Crystal	System	Functional	Remark	Result
three-step thermal ALD of Mo on the Mo(110) surface with sequential Mo(C6H6)2, O2 and NH3 exposures	doses: 10 Pa for 2 s then 100 Pa for 10 s then 100 Pa for 10 s, with 5 s purges	a mean-field microkinetic model on RPBE//rev-vdW-DF2 (worse than guessing on published processes)	this model missed its lab check; the model has no sink for the precursor's carbon, so any that stays limits growth; saturation is unsure, as dense layers rebuild the surface; self-limited growth	net Mo growth per cycle (200 °C) 14 atoms/nm²
amorphous HfO2 with 6.7 OH per nm²	Cl atom (bonded to B, and to Hf of the surface) of intact adsorbed BCl3, coverage 0.84 per nm²	HSE06 ΔSCF on r2SCAN+rVV10 geometries	not checked against measurements; one small patch, and a learned potential made the glass; a bond of the surface opens	core-level Cl 2p3/2 binding-energy shift (relative to Cl bonded to B in gaseous BCl3) -3.30 eV
dimerized Si(100)-(2×1) surface saturated with one H atom per dimer atom	reaction MoCp2H2 → MoH(C5H5)2* + H* (opening one of the surface's Si-Si bonds; MoCp2H2 = bis(cyclopentadienyl)dihydridomolybdenum), 10 Pa gas pressure, 1.18 nm² cell	transition-state theory on optB88-vdW//r2SCAN+rVV10	r2SCAN+rVV10 missed its lab check on sticking probabilities	log10 of the rate constant of the reaction from the adsorbed state in s⁻¹ (250 °C) -1.8
the reaction TaBr* → Ta* + Br* on Si-terminated TaSi2(10-12)	-	harmonic transition-state theory on rev-vdW-DF2	this method missed its lab check on barriers	log10 of the forward rate constant in s⁻¹ (200 °C) -2.7; log10 of the forward rate constant in s⁻¹ (300 °C) 0.0; log10 of the forward rate constant in s⁻¹ (400 °C) 1.8; log10 of the backward rate constant in s⁻¹ (300 °C, per site at unit coverages) 10.6